r2SCAN ΔSCF on r2SCAN+rVV10 geometries run on amorphous Al2O3 with 7.2 OH per nm², surface Al atom (bonded to 4 O, and to N of the adsorbate; 1.7 Å below the adsorbate-free surface's top heavy atom) beside intact adsorbed SiH2(NEt2)2, coverage 0.45 per nm² (remark: its lab check passed, but had no case like this; one small patch, and a learned potential made the glass; the surface is metastable, as it has a lower form) finished: Al 2p3/2 binding energy shift relative to the substrate peak = 0.58 eV, initial-state contribution to the Al 2p3/2 core-level shift relative to the substrate peak = 0.61 eV, ΔBE_final(Al 2p3/2) vs. substrate peak = -0.03 eV
r2SCAN ΔSCF on r2SCAN+rVV10 geometries run on AlN(10-10) with coadsorbed OH and H, one on each first-layer Al and N atom, respectively, Al atom (bonded to 2 C and Cl, and to O of the surface) of intact adsorbed AlMe2Cl, θ = 1.08 nm⁻² (remark: not checked against measurements; the surface is metastable, as it has a lower form) finished: Al 2p3/2 binding energy shift relative to Al bonded to 2 C and Cl in gas-phase AlMe2Cl = -2.51 eV, initial-state part of the Al 2p3/2 binding-energy shift relative to Al bonded to 2 C and Cl in gas-phase AlMe2Cl = -1.41 eV, final-state (screening) contribution to the Al 2p3/2 core-level shift relative to Al bonded to 2 C and Cl in gaseous AlMe2Cl = -1.10 eV
HSE06 ΔSCF on r2SCAN+rVV10 geometries run on hydroxylated hexagonal La2O3(0001) surface at a coverage of 10.0 OH nm⁻², Al atom (in C3H8AlO2; bonded to 2 O, and to 2 O of the surface) of the adsorbed product of the step O-AlMe(OiPr)* + H2O → O-Al(OH)(OiPr)* + CH4 (earlier: AlMe2(OiPr) monomer binds at O-H and loses Me as CH4), θ = 0.83 nm⁻² (remark: not checked against measurements; one of several forms of this termination; the surface is metastable, as it has a lower form; the product may have lower forms; a little less sure, as it converged slowly) finished: Al 2p3/2 core-level shift relative to Al bonded to O and 2 C in gas-phase AlMe2(OiPr) = -2.25 eV
PBEsol ΔSCF on r2SCAN+rVV10 geometries run on OH-terminated α-cristobalite SiO2(101) bearing 4.9 single Si–OH groups per square nanometer, Al atom (bonded to 3 C, and to O of the surface) of intact adsorbed Al(tBu)3, θ = 0.61 nm⁻² (remark: not checked against measurements) finished: core-level Al 2p3/2 binding-energy shift (relative to Al bonded to 3 C in gaseous Al(tBu)3) = -1.13 eV